Simulation summary

compound & space group & functional & lowest zone-center optical phonon frequency (negative if imaginary) [cm-1] & ε$_{∞}$ (isotropic average) & mean long-wavelength refractive index & optical anisotropy Δn (n$_{e}$ − n$_{o}$) \\
\hline
MgHfSe3 & R-3 & GGA-PBEsol & 61.47 & 9.842 & 3.137 & -0.118 \\